{"formula": "monoclinic Ca₄Ir₈As₇", "sg": "P2₁/m", "xc": "r2SCAN", "optical absorption per unit volume of a small spherical particle in water between 400 and 700 nm [μm²/μm³]": 16, "optical absorption per unit volume of a small spherical particle in water between 700 and 1350 nm [μm²/μm³]": 6.5}
{"formula": "CaNi3(CO3)4", "sg": "R32", "xc": "r2SCAN+U", "density of states effective mass for electrons [m_0]": 5.9, "Nc at 300 K [per cm³]": 3.6e+20, "energy of the next same-spin conduction band above the lowest conduction band [eV]": 0.02, "ΔE from CBM to opposite-spin CBM [eV]": 0.17, "mh* [m_0]": 2.7, "valence band DOS mass [m_0]": 2.1}
{"formula": "C6H11N2O4P", "sg": "P-1", "xc": "r2SCAN+rVV10", "cell volume per atom [Å³ per atom]": 8.9}
{"formula": "Mg6Pd5Bi", "sg": "Immm", "xc": "r2SCAN", "DOS at the Fermi level [per eV per atom]": 0.29}